{"compound": "pristine molybdenum (110) substrate", "system": "N atom (bonded to 2 C and Ta; one of 2 alike) of intact adsorbed Ta(NMe2)5, coverage 0.89 per nm²", "method": "PBEsol ΔSCF on r²SCAN+rVV10 geometries", "remark": "its lab check passed, but had no case like this; partly dissociated, with a bond stretched by over 18%; at best metastable, as a reacted form is lower; the hole is probably overscreened in this small cell; a charge-transfer final state, so the main line may lie higher", "N 1s binding energy (referenced to the Fermi level, calibrated to one measured line) [eV]": 398.16}